At the r²SCAN, from the Fermi surface level, Nb1 Sb1 Zr2 [I$\bar{4}$2m] shows an average plasma frequency ω$_{p}$ of 2.02 eV.
According to r²SCAN+rVV10, Rb2 Te1 [P6$_{3}$/mmc] has a net magnetization of 0.00 μ_B/atom.
According to r²SCAN+rVV10, Be1 Br6 Mg2 [P$\bar{3}$1m] has a frequency of the lowest-lying optical mode of 48 cm⁻¹, a highest phonon frequency at Γ with the non-analytical term correction of 388 cm⁻¹ and a total hyperbolic bandwidth of 249 cm⁻¹.
According to r²SCAN, of the electrons alone, at long wavelengths, Au1 K5 P2 [P6$_{3}$/mmc] has a linear birefringence of 0.550 and a refractive index of 2.291.